{"compound": "rhombohedral zinc gallium aluminum selenide Zn₃GaAlSe₆", "space_group": "R3", "method": "DFT-r2SCAN", "Kurtz–Perry effective second-harmonic generation coefficient dKP [pm/V]": 13.4, "maximum SHG coefficient d for parallel pump and harmonic polarizations [pm/V]": 30.9, "Miller δ [pm/V]": 0.100}
{"compound": "tetragonal La₂SeSF₂", "space_group": "P4mm", "method": "DFT-r2SCAN", "Kurtz–Perry effective second-harmonic generation coefficient dKP [pm/V]": 2.19, "maximum SHG coefficient d for parallel pump and harmonic polarizations [pm/V]": 2.56, "Miller δ [pm/V]": 0.024}
{"compound": "orthorhombic Sr₂ZnAsP", "space_group": "Cmc2₁", "method": "DFT-r2SCAN", "Kurtz–Perry effective second-harmonic generation coefficient dKP [pm/V]": 10.6, "maximum SHG coefficient d for parallel pump and harmonic polarizations [pm/V]": 22.8, "Miller δ [pm/V]": 0.023}
{"compound": "orthorhombic copper gold indium sulfide CuAuIn₂S₄", "space_group": "Fmm2", "method": "DFT-r2SCAN", "Kurtz–Perry effective second-harmonic generation coefficient dKP [pm/V]": 28.6, "maximum SHG coefficient d for parallel pump and harmonic polarizations [pm/V]": 41.7, "Miller δ [pm/V]": 0.100}
{"compound": "β-Li3PO4", "space_group": "Pmn21", "method": "DFT-r2SCAN", "Kurtz–Perry effective second-harmonic generation coefficient dKP [pm/V]": 0.17, "maximum SHG coefficient d for parallel pump and harmonic polarizations [pm/V]": 0.26, "Miller δ [pm/V]": 0.057}
{"compound": "tetragonal La₂GeWO₈", "space_group": "I4̄", "method": "DFT-r2SCAN", "Kurtz–Perry effective second-harmonic generation coefficient dKP [pm/V]": 2.65, "maximum SHG coefficient d for parallel pump and harmonic polarizations [pm/V]": 3.62, "Miller δ [pm/V]": 0.085}
{"compound": "Pb3Zr2TiO9", "space_group": "P3m1", "method": "DFT-r2SCAN", "Kurtz–Perry effective second-harmonic generation coefficient dKP [pm/V]": 6.84, "maximum SHG coefficient d for parallel pump and harmonic polarizations [pm/V]": 11.5, "Miller δ [pm/V]": 0.059}
{"compound": "monoclinic Li₂In₂GeS₆", "space_group": "Cc", "method": "DFT-r2SCAN", "Kurtz–Perry effective second-harmonic generation coefficient dKP [pm/V]": 4.29, "maximum SHG coefficient d for parallel pump and harmonic polarizations [pm/V]": 7.73, "Miller δ [pm/V]": 0.079}